Simulation summary

Gd-doped monoclinic Hf$_{0.5}$Zr$_{0.5}$O$_2$ (P21/c) with Gd on 6.25% of cation sites and charge-compensating vacancies on 1.56% of O sites, coherent with the (001) plane of the polar phase at -1% biaxial strain, in its own most stable orientation, one SQS supercell (Hf$_{15}$Zr$_{15}$Gd$_2$O$_{63}$) by r2SCAN+rVV10 → effective coordination number of O 3.4, average bond length of O 2.126 Å
polar orthorhombic (Pca21) Hf0.5Zr0.5O2 with Y on 6.25% of the cation sites and compensating vacancies on 1.56% of the O sites, (111) film at -3% biaxial strain, one quasi-random Hf15Zr15Y2O63 cell by r2SCAN+rVV10 → effective coordination number of O 3.4, average bond length of O 2.119 Å
monoclinic P21/c ZrO$_2$ co-doped with Ga (6.25%) and Ta (6.25%) on the cation sublattice, unstressed, disorder represented by a single Zr$_{28}$Ga$_2$Ta$_2$O$_{64}$ quasirandom cell by r2SCAN+rVV10 → effective coordination number of O 3.3, average bond length of O 2.122 Å
polar Pca2₁ Hf$_{0.5}$Zr$_{0.5}$O$_2$ containing Ga on 6.25% of cation sites together with compensating O-site vacancies on 1.56% of O sites, (111) film, +2% epitaxial strain, one Hf$_{15}$Zr$_{15}$Ga$_2$O$_{63}$ SQS supercell by r2SCAN+rVV10 → effective coordination number of O 3.3, average bond length of O 2.128 Å
La:Hf$_{0.5}$Zr$_{0.5}$O$_2$ in the antipolar Pbca phase, 6.25 cation% La, with compensating V_O on 1.56% of O sites, coherent with the (001) plane of the polar phase at +3% biaxial strain, in its own most stable orientation, one SQS supercell (Hf$_{15}$Zr$_{15}$La$_2$O$_{63}$) by r2SCAN+rVV10 → effective coordination number of O 3.3, average bond length of O 2.162 Å
HfO$_2$ (polar orthorhombic, No. 29) doped with La and Mo on 12.5% and 6.25% of the cation sites respectively, unstressed, disorder represented by a single Hf$_{26}$La$_4$Mo$_2$O$_{64}$ quasirandom cell by r2SCAN+rVV10 → effective coordination number of O 3.1, average bond length of O 2.115 Å
tetragonal ZrO$_2$:La,Nb (P42/nmc, 12.5% La and 12.5% Nb relative to all cations), unstressed, disorder represented by a single Zr$_{24}$La$_4$Nb$_4$O$_{64}$ quasirandom cell by r2SCAN+rVV10 → effective coordination number of O 2.9, average bond length of O 2.131 Å
polar orthorhombic (Pca21) Hf0.5Zr0.5O2 with Pb on 6.25% of the cation sites and compensating vacancies on 3.12% of the O sites, stress-free, one quasi-random Hf15Zr15Pb2O62 cell by r2SCAN+rVV10 → effective coordination number of O 3.3, average bond length of O 2.135 Å
polar Pca2₁ Hf$_{0.5}$Zr$_{0.5}$O$_2$ containing Co on 9.38% of cation sites together with compensating O-site vacancies on 4.69% of O sites, unstressed, disorder represented by a single Zr$_{15}$Hf$_{14}$Co$_3$O$_{61}$ quasirandom cell by r2SCAN+rVV10 → effective coordination number of O 3.4, average bond length of O 2.125 Å
La,F-codoped t-ZrO$_2$ (P42/nmc) with 12.5% La on the cation sublattice and 6.25% F on the anion sublattice, unstressed, disorder represented by a single Zr$_{28}$La$_4$O$_{60}$F$_4$ quasirandom cell by r2SCAN+rVV10 (remark: the tetragonal cell is distorted, and is tetragonal only on average) → effective coordination number of O 3.3, average bond length of O 2.170 Å
(Na, Al)-codoped w-ZnO with Na on 16.7% and Al on 16.7% of cation sites, unstressed, disorder represented by a single Zn$_{32}$Na$_8$Al$_8$O$_{48}$ quasirandom cell by r2SCAN+rVV10 → effective coordination number of O 3.4, average bond length of O 1.919 Å
charge-compensated Sr-doped tetragonal Hf$_{0.5}$Zr$_{0.5}$O$_2$ (P42/nmc) with Sr on 3.12% of cation sites and vacancies on 1.56% of O sites, unstressed, disorder represented by a single Zr$_{16}$Hf$_{15}$SrO$_{63}$ quasirandom cell by r2SCAN+rVV10 (remark: the tetragonal cell is distorted, and is tetragonal only on average; the atoms moved further after the cell was relaxed, which leaves some stress) → effective coordination number of O 3.3, average bond length of O 2.140 Å
polar Pca2₁ phase of Hf$_{0.5}$Zr$_{0.5}$O$_2$ with 3.12 cat.% Ti, unstressed, disorder represented by a single Zr$_{16}$Hf$_{15}$TiO$_{64}$ quasirandom cell by r2SCAN+rVV10 → effective coordination number of O 3.4, average bond length of O 2.132 Å
polar Pca2₁ Hf$_{0.5}$Zr$_{0.5}$O$_2$ containing Gd on 12.5% of cation sites together with compensating O-site vacancies on 3.12% of O sites, (001) film, -2% epitaxial strain, one Hf$_{14}$Zr$_{14}$Gd$_4$O$_{62}$ SQS supercell by r2SCAN+rVV10 → effective coordination number of O 3.4, average bond length of O 2.132 Å
antipolar orthorhombic (Pbca) HfO2 with Y on 6.25% of the cation sites, Sc on 6.25% of the cation sites and compensating vacancies on 3.12% of the O sites, stress-free, one quasi-random Hf28Y2Sc2O62 cell by r2SCAN+rVV10 → effective coordination number of O 3.4, average bond length of O 2.128 Å
polar Pca2₁ Hf$_{0.5}$Zr$_{0.5}$O$_2$ containing Y on 12.5% of cation sites together with compensating O-site vacancies on 3.12% of O sites, unstressed, disorder represented by a single Hf$_{14}$Zr$_{14}$Y$_4$O$_{62}$ quasirandom cell by r2SCAN+rVV10 → effective coordination number of O 3.4, average bond length of O 2.144 Å